Calculated properties

According to DFT-r2SCAN, a Zn atom (bonded to 5 O; to 4 O without the defect; 3.46 Å from the defect) at an O vacancy (charge +2; the missing O was bonded to 1 Ga and 3 Zn; nearest metals Ga at 1.8 Å, Zn at 2.2 Å, Zn at 2.3 Å, Zn at 2.3 Å and Zn at 3.1 Å) in amorphous Ga-Zn-O with Ga:Zn = 1:2 (remark: such values missed their lab check; a learned potential made the glass) has a quadrupole coupling C_Q of ⁶⁷Zn of 15.3 MHz and a field-gradient asymmetry η of 0.57.